DFT results

1. amorphous SiO<sub>2</sub> surface with OH at an areal density of 4.1 nm⁻², F atom (in a molecule with no bond to the surface; bonded to C; F-C 1.36 Å; one of 2 alike) of intact adsorbed hexafluorobutadiene, at a coverage of 0.69/nm²: HSE06 ΔSCF on r2SCAN+rVV10 geometries (remark: not checked against measurements; one small patch, and a learned potential made the glass; the surface is metastable, as it has a lower form) core-level F 1s binding-energy shift (relative to F bonded to C in gaseous C4F6, 1.35 Å from its heavy neighbour) -0.67 eV
2. H<sub>2</sub> on Ru(0001) precovered with 1.3 ethylbenzene molecules per nm², 1.59 nm² cell, PhEt: ethylbenzene: r2SCAN+rVV10//rev-vdW-DF2 (remark: the same calculation in rev-vdW-DF2 missed its lab check on clean surfaces; it may split as it lands; the clean surface's cell may differ in width) change in adsorption energy from the clean surface (positive if weaker) 0.03 eV
3. isolated neutral Cr–Hg atom pair, lowest state found, E<sub>int</sub>/V<sub>nn</sub>, with V<sub>nn</sub> the nuclear repulsion energy: scalar-relativistic r2SCAN (remark: not checked against measurements) screening function (2.2 Å apart) 6.89e-05, screening function (2.4 Å apart) 4.67e-06, screening function (2.6 Å apart) -2.35e-05
4. amorphous In-Zn oxide (In:Zn = 1:2), Zn atom (bonded to 4 O at 1.96 to 2.00 Å) (the highest in coupling of 3 such), defect-free, quenched sample 1: r2SCAN with semicore states (remark: such values missed their lab check; a learned potential made the glass) quadrupole coupling C_Q of ⁶⁷Zn 23.3 MHz